- zinc-blende AlP (110) surface in F-43m, 7.8 Å thick layer: DFT-LDA ionisation energy 5.9 eV
- rhombohedral VTiO₃ in R3c: AM05 (remark: not the ground state; doubtful: the moment doesn't fit the electron count, so bands are partly filled on this k-mesh) maximum local spin moment 2.043 μB
- L11 NiCu in R-3m, (10-10) surface, 4.3 Å film: GGA-PBEsol E_surf 2.3 J/m²
- B2 CoAl in Pm-3m, (110) surface, 10.1 Å film: EAM (force field) E_surf 2.8 J/m²